Computed values

| Crystal | Case | Theory | Remark | Formation energy of a shear domain wall within the FK model [eV/nm] | Frenkel-Kontorova tensile soliton energy [eV/nm] | Frenkel–Kontorova width of a tensile-type domain wall [nm] |
|---|---|---|---|---|---|---|
| parallel bilayer of WSi2N4 sliding from AbBcBbA BcCaCcB to AbBcBbA CaAbAaC stacking | under a vertical pressure of 2 GPa, sites lettered from the bottom, anions in capitals | r2SCAN+rVV10 | not checked against measurements | 2.112 | 3.520 | 9.83 |
| CdBr2 bilayer with antiparallel layers shifting laterally from AbC AcB to AbC BaC stacking order | sites lettered from the bottom, anions in capitals | optB86b-vdW | not checked against measurements; sensitive to the choice of valence shells | 0.386 | 0.665 | 4.83 |